formula & symmetry & case & functional & result \\
\hline
rhombohedral WSnS₂Se₂ & #160 & - & rev-vdW-DF2 & volume 22 Å³/atom \\
trigonal Mg₂Hg₃ZnS₆ & #156 & in the Cd₂Hg₃ZnS₆ lattice & DFT (PBEsol) & bulk modulus 52 GPa \\
TiCo2Al2 & R3m & -1% uniaxial strain along [0001] & MS0 & calculated band gap 0.0 eV \\
trigonal Y₂GeBr₂ & #164 & - & rev-vdW-DF2 & formation energy -1.7 eV/atom \\